Calculated properties

According to r²SCAN, orthorhombic NbWTi2O8 [Cmm2] has a unit-cell edge length a of 6.667 Å, a b-axis lattice constant of 6.737 Å and a lattice parameter c of 5.883 Å.

At the r²SCAN level, hexagonal FeCo3Ni3 [P63/m] shows a unit-cell edge length a of 6.561 Å, a lattice parameter c of 4.026 Å, a calculated density of 9.044 g/cc, an avg. NN distance rNN of 2.453 Å and a mean interatomic distance between iron and its 12 nearest neighbouring atoms of 2.481 Å.

At the GGA-PBEsol level, tetragonal Co9Se8 [I4/mmm] shows a unit-cell edge length a of 7.178 Å and a lattice parameter c of 10.15 Å.

At the r²SCAN level, phosphorus at the oxygen position (site 4 of 4) in orthorhombic ordered Sr0.5Ca0.5TiO3 [Pmc21] (1 in 24) shows a unit-cell edge length a of 7.684 Å, a b-axis lattice constant of 5.633 Å, a lattice parameter c of 5.643 Å, a ⟨dNN⟩ (dopant site, 2-fold coordination) of 2.363 Å and a volumetric strain based on volume per atom of 5.144 %.

According to r²SCAN, Bi substituting for Ge in Fe13Ge3 [Pm-3m] (1 in 6) has a unit-cell edge length a of 5.826 Å, a ⟨dNN⟩ (dopant site, 8-fold coordination) of 2.636 Å and a volumetric strain based on volume per atom of 3.142 %.

According to GGA-PBEsol, cadmium at the indium position (2-fold site) in monoclinic In2SnBi2 [C2/m] (1 in 12) has a unit-cell edge length a of 9.467 Å, a b-axis lattice constant of 5.592 Å, a lattice parameter c of 11.42 Å, a ⟨dNN⟩ (dopant site, 2-fold coordination) of 3.007 Å and a volumetric strain based on volume per atom of -0.458 %.

At the r²SCAN level, germanium at the arsenic position (next to 1 As and 3 Re) in cubic Re3As7 [Im-3m] (1 in 28) shows a unit-cell edge length a of 8.789 Å, a ⟨dNN⟩ (dopant site, 4-fold coordination) of 2.586 Å and a volumetric strain based on volume per atom of -0.266 %.

According to r²SCAN, Au substituting for Cu (site 1 of 2) in MnPtCu2 [I-4m2] (1 in 16) has a unit-cell edge length a of 3.800 Å, a lattice parameter c of 7.422 Å, a ⟨dNN⟩ (dopant site, 12-fold coordination) of 2.717 Å and a volumetric strain based on volume per atom of 1.628 %.

At the r²SCAN+rVV10 level, monoclinic ordered W0.25Mo0.75Se1.5Te0.5 [Cm] shows a unit-cell edge length a of 6.720 Å, a b-axis lattice constant of 26.93 Å and a lattice parameter c of 3.360 Å.

At the r²SCAN level, mercury at the gallium position (3-fold site) in tetragonal SrGa6 [P4/mmm] (1 in 24) shows a unit-cell edge length a of 4.358 Å, a lattice parameter c of 7.804 Å, a ⟨dNN⟩ (dopant site, 3-fold coordination) of 2.619 Å and a volumetric strain based on volume per atom of 1.434 %.

According to r²SCAN, nickel at the zinc position (site 2 of 2) in monoclinic ordered Mg0.25Zn0.75O [C2/m] (16.7% Ni) has a unit-cell edge length a of 10.94 Å, a b-axis lattice constant of 6.586 Å, a lattice parameter c of 5.469 Å, a ⟨dNN⟩ (dopant site, 4-fold coordination) of 1.973 Å and a volumetric strain based on volume per atom of -0.640 %.

At the GGA-PBEsol level, orthorhombic Nd2Cu2Cd [Cmmm] shows a unit-cell edge length a of 4.219 Å, a b-axis lattice constant of 13.96 Å, a lattice parameter c of 3.740 Å, a calculated density of 7.960 g/cc, an avg. NN distance rNN of 2.754 Å and a shortest interatomic distance d_min of 2.501 Å.

At the HSE level, tetragonal MgCu2F8 [I422] shows a unit-cell edge length a of 5.223 Å and a lattice parameter c of 9.540 Å.

According to r²SCAN, ZrSnS2Te2 [Cm] has a unit-cell edge length a of 13.68 Å, a b-axis lattice constant of 7.933 Å and a lattice parameter c of 7.820 Å.

According to GGA-PBEsol, chlorine at the oxygen position (4-fold site) in hexagonal gadolinium sesquioxide [P-3m1] (1 in 18) has a unit-cell edge length a of 3.756 Å, a lattice parameter c of 5.907 Å, a ⟨dNN⟩ (dopant site, 4-fold coordination) of 2.586 Å and a volumetric strain based on volume per atom of 4.213 %.

At the r²SCAN+rVV10 level, monoclinic ordered Sn0.5Ge0.5Se [P21/m] shows a unit-cell edge length a of 9.083 Å, a b-axis lattice constant of 3.967 Å, a lattice parameter c of 11.34 Å, a calculated density of 5.677 g/cc, an avg. NN distance rNN of 2.625 Å and an angle β between the conventional lattice vectors a and c of 90.58 °.

According to HSE, RbAlBiH [P3m1] has a unit-cell edge length a of 4.516 Å, a lattice parameter c of 6.420 Å, a calculated density of 4.723 g/cc, an avg. NN distance rNN of 2.217 Å and an avg. NN distance (Al) of 1.652 Å.

According to r²SCAN, sodium at the magnesium position in rhombohedral K2MgC2O6 [R-3m] (1 in 4) has a unit-cell edge length a of 5.212 Å, a lattice parameter c of 17.28 Å, a ⟨dNN⟩ (dopant site, 6-fold coordination) of 2.314 Å and a volumetric strain based on volume per atom of 2.853 %.

At the r²SCAN level, trigonal LaCrP2O8 [P-3] shows a unit-cell edge length a of 4.886 Å and a lattice parameter c of 6.907 Å.

According to r²SCAN, Sb substituting for Sn (site 2 of 2) in NbPd12Sn3 [P4/mmm] (1 in 6) has a unit-cell edge length a of 3.985 Å, a lattice parameter c of 15.99 Å, a ⟨dNN⟩ (dopant site, 12-fold coordination) of 2.849 Å and a volumetric strain based on volume per atom of 0.232 %.

At the r²SCAN level, tetragonal V5GaB2 [I4/mcm] shows a unit-cell edge length a of 5.797 Å and a lattice parameter c of 10.88 Å.

According to HSE, hexagonal NaGeP [P63mc] has a unit-cell edge length a of 3.633 Å, a lattice parameter c of 11.38 Å, a calculated density of 3.233 g/cc, an avg. NN distance rNN of 2.597 Å and a shortest interatomic distance d_min of 2.397 Å.

At the r²SCAN level, phosphorus at the nitrogen position (next to 5 Ta) in trigonal Ta5MoN6 [P31m] (1 in 18) shows a unit-cell edge length a of 5.254 Å, a lattice parameter c of 5.832 Å, a ⟨dNN⟩ (dopant site, 5-fold coordination) of 2.332 Å and a volumetric strain based on volume per atom of 3.019 %.

According to r²SCAN, V6CrFe [P4/mmm] has a unit-cell edge length a of 4.119 Å, a lattice parameter c of 5.855 Å, a calculated density of 6.912 g/cc, an avg. NN distance rNN of 2.524 Å and a mean interatomic distance between iron and its 8 nearest neighbouring atoms of 2.521 Å.

According to r²SCAN, niobium at the titanium position (next to 8 Rh and 4 Ti) in tetragonal Ti3IrRh2 [P4/mmm] (1 in 12) has a unit-cell edge length a of 2.939 Å, a lattice parameter c of 10.32 Å, a ⟨dNN⟩ (dopant site, 12-fold coordination) of 2.839 Å and a volumetric strain based on volume per atom of 0.698 %.

According to r²SCAN, tin at the platinum position (next to 2 Cu and 10 Pt) in cubic Pt7Cu [Fm-3m] (1 in 28) has a unit-cell edge length a of 7.829 Å, a ⟨dNN⟩ (dopant site, 12-fold coordination) of 2.779 Å and a volumetric strain based on volume per atom of 0.892 %.

At the r²SCAN level, arsenic at the phosphorus position in cubic Zn4P6N12O [I-43m] (1 in 12) shows a unit-cell edge length a of 8.055 Å, a ⟨dNN⟩ (dopant site, 4-fold coordination) of 1.758 Å and a volumetric strain based on volume per atom of 1.191 %.

According to r²SCAN, Sn substituting for Al (site 1 of 5) in Ga2Al5P4Sb3 [R3m] (5% Sn) has a unit-cell edge length a of 4.096 Å, a lattice parameter c of 70.02 Å and a volumetric strain based on volume per atom of 0.880 %.

At the r²SCAN level, monoclinic Mg3Pb3S4Se2 [C2] shows a unit-cell edge length a of 7.063 Å, a b-axis lattice constant of 12.27 Å and a lattice parameter c of 6.847 Å.

At the r²SCAN level, cubic Fe2Pd [Fd-3m] shows a unit-cell edge length a of 6.795 Å.

At the HSE level, P substituting for S in KHS [Cmcm] (1 in 8) shows a unit-cell edge length a of 4.701 Å, a b-axis lattice constant of 7.107 Å, a lattice parameter c of 8.508 Å, a mean dopant–nearest-neighbour distance of 1.430 Å and a volumetric strain based on volume per atom of 1.713 %.

According to r²SCAN+D3(BJ), scandium at the molybdenum position (next to 5 Se and 1 Te) in triclinic NbMo3Se7Te [P1] (1 in 6) has a unit-cell edge length a of 3.420 Å, a b-axis lattice constant of 5.947 Å, a lattice parameter c of 13.43 Å, a ⟨dNN⟩ (dopant site, 6-fold coordination) of 2.661 Å and a volumetric strain based on volume per atom of 2.820 %.